We ran HSE06 hybrid DFT on Ca5Ag(110) (P4/mmm) (5.3 Å slab) (remark: doubtful: it includes the strain energy of another functional's geometry) and found that its surface energy is 0.48 J/m².
When the (111) surface of Rb2ZrBr6 (Fm-3m) (12.3 Å film) is calculated with HISS (remark: doubtful: it includes the strain energy of another functional's geometry), the surface energy is 0.05 J/m².
When CdHgS2(010) (Pmc2_1) (21.5 Å slab) is calculated with Stillinger-Weber (force field), the surface energy is 0.58 J/m².
We ran HISS+SOC on CaMgLaAg(110) (P4mm) (8.0 Å slab) (remark: doubtful: it includes the strain energy of another functional's geometry) and found that its surface energy is 0.74 J/m².
When InGa2Al2N5(110) (I4mm) (6.4 Å slab) is calculated with r²SCAN+SOC (remark: doubtful: it includes the strain energy of another functional's geometry), the surface energy is 0.89 J/m².
When RuRhPtAl3(010) (Amm2) (6.2 Å slab) is calculated with r2SCAN meta-GGA, the surface energy is 2.17 J/m².
We ran r2SCAN meta-GGA on Cd2Zn3Se5(11-20) (R3m) (4.1 Å slab) and found that its surface energy is 0.30 J/m².
We ran r²SCAN+SOC on TiWN(110) (I4_1md) (7.4 Å slab) and found that its surface energy is 3.06 J/m².
When FePtNi(001) (C2) (10.6 Å slab) is calculated with vdW-DF-cx (remark: doubtful: it includes the strain energy of another functional's geometry), the surface energy is 2.38 J/m².
When the (010) surface of Ca2AlGeAs (P21/m) (16.9 Å film) is calculated with r²SCAN+rVV10, the surface energy is 1.01 J/m².
We ran r2SCAN meta-GGA on the (10-10) surface of In3PAs2 (P-3m1) (3.4 Å film) and found that its surface energy is 0.53 J/m².
When Sc2Pd2Ga(100) (Immm) (8.5 Å slab) is calculated with HSE06 hybrid DFT (remark: doubtful: it includes the strain energy of another functional's geometry), the surface energy is 1.55 J/m².
When the (001) surface of Cs2HgF4 (I4/mmm) (14.2 Å film) is calculated with r2SCAN meta-GGA, the surface energy is 0.15 J/m².
When RbICl(100) (P-1) (4.6 Å slab) is calculated with r2SCAN meta-GGA, the surface energy is 0.17 J/m².
We ran MS-B86bl on L10 NbIr(101) (11.4 Å slab) (remark: doubtful: it includes the strain energy of another functional's geometry) and found that its surface energy is 2.39 J/m².
When ZrCoGe(100) (P4/nmm) (3.8 Å slab) is calculated with DFT (PBEsol), the surface energy is 2.24 J/m².